Simulation summary

We ran a mean-field microkinetic model on RPBE//rev-vdW-DF2 (worse than guessing on published processes) on thermal ALD of Ir on Ir(211) using Ir(hfac)(CO)₂ followed by H₂O (doses: 10 Pa for 2 s then 100 Pa for 10 s, with 5 s purges, hfac: hexafluoroacetylacetonate) (remark: this model missed its lab check; every site acts as a step edge in the model; the precursor already loosens a ligand as it lands; the model has no sink for the precursor's carbon, so any that stays limits growth; no growth of Ir, with solid C favoured; that may be false, as this functional puts deposition too far uphill) and found that its net Ir growth per cycle (100 °C) is 0.00 atoms/nm². When thermal atomic layer deposition of IrSi from sequential IrH(PF₃)₄ and SiH₃CH₃ pulses on the silicon-terminated IrSi(011) surface (lattice parameters b < a < c) (doses: 10 Pa for 2 s then 100 Pa for 10 s, with 5 s purges) is calculated with a mean-field microkinetic model on r2SCAN+rVV10//rev-vdW-DF2 (worse than guessing on published processes) (remark: this model missed its lab check; growth from the precursor alone may be false; no growth of IrSi; that may be false, as this functional puts deposition too far uphill; not yet steady), the net Ir growth per cycle (400 °C) is 0.026 atoms/nm² and the net Si growth per cycle (400 °C) is 0.043 atoms/nm².